Computed values

Formula & Symmetry & System & Functional & Remark & Result \\
\hline
SrSnO$_{3}$ (strontium tin oxide) & P4/mbm & under biaxial strain of -2.25% in the (001) plane, other dimensions fixed & rigid-ion Morse (force field) & - & energy relative to the unstrained cell 14.96 meV/atom; mean in-plane stress, positive in tension -8.470 GPa \\
BaGe$_{2}$MgO$_{8}$Sr$_{2}$ & P$\bar{3}$m1 & - & DFT-PBE & - & volume 14.4 Å³ per atom \\
Ag$_{2}$Mg & Fd$\bar{3}$m & - & PBE+D3(BJ) & doubtful: it includes the strain energy of another functional's geometry & energy of formation -0.06 eV per atom \\
CsF$_{2}$Rb & P4/mmm & - & r²SCAN+D3(BJ) & - & energy of formation -2.89 eV per atom \\